K2ZnCoF6 (space group No. 225) by r²SCAN+U => nearest neighbours (Zn–F) 2.02 Å, nearest neighbours (Co–F) 2.04 Å, nearest neighbours (K–F) 2.87 Å
TiCo3Ga2 (space group No. 123) by r²SCAN => reflectance (450 nm) 51 %, reflectance (550 nm) 50 %, reflectance (633 nm) 49 %, reflectance (650 nm) 49 %
CaAu8In3 (space group No. 160) by r²SCAN => mean Bader basin volume (Ca) 13.6 Å³, mean Bader basin volume (Au) 21.0 Å³, mean Bader basin volume (In) 21.3 Å³
TcTeS (space group No. 216) by HSE06 => calculated least direct gap 0.63 eV, calculated band gap with spin-orbit coupling 0.16 eV, calculated least direct gap with spin-orbit coupling 0.50 eV